[r²SCAN+rVV10] Mg3Au(0001) slab (space group P63/mmc), 4.3 Å thick layer (remark: doubtful: it includes the strain energy of another functional's geometry): surface energy = 1.02 J/m^2
[PBE] K2PtF6(10-10) slab (space group P-3m1), 20.4 Å thick layer: E_vac − E_VBM = 5.81 eV